Calculated properties

## methyl-terminated amorphous SiO2 with residual OH (2.8 Si-CH3 and 1.4 OH per nm²), a model of SiOCH, reaction OH* + OctPO3H2 → C8H18O3P* + H2O (OctPO3H2 = octylphosphonic acid), at a gas pressure of 10 Pa, in a 2.90 nm² simulation cell
transition-state theory on rev-vdW-DF2//r²SCAN+rVV10 results
remark: not checked against measurements; one patch of a glass that a learned potential made; the slab may have a lower form
Arrhenius desorption energy E_des of the gaseous product, T = 250 °C: 0.34 eV
log10 of the desorption rate constant of the gaseous product in s⁻¹ at 250 °C: 11.8